MgCdSe2 [Pmn21] by r²SCAN+rVV10 -> magnetization M 0.00 μ_B/atom
Hf3Sc [P63/mmc] by r2SCAN -> magnetization M 0.00 μ_B/atom
Ge7Y3 [Cmmm] by r2SCAN -> magnetization M 0.00 μ_B/atom
pyrochlore Bi2O7Sn2 by HSE06 -> magnetization M 0.00 μ_B/atom
NH3 [P212121] by r²SCAN+D4 -> magnetization M 0.00 μ_B/atom
Hg2MgTe3 [Cc] by r²SCANh -> magnetization M 0.00 μ_B/atom
CaPdSr [P21/c] by r2SCAN -> magnetization M 0.00 μ_B/atom
S32Zr23 [P1] by r2SCAN -> magnetization M 0.00 μ_B/atom
B4O11Sc2Sr2 [P-1] by r2SCAN -> magnetization M 0.00 μ_B/atom
wolframite-type MgWO4 [P2/c] by r²SCANh -> magnetization M 0.00 μ_B/atom
H3MgNa [Pnma] by r²SCAN+rVV10 -> magnetization M 0.00 μ_B/atom
Cu4ZrTe4 [P-43m] by r2SCAN -> magnetization M 0.00 μ_B/atom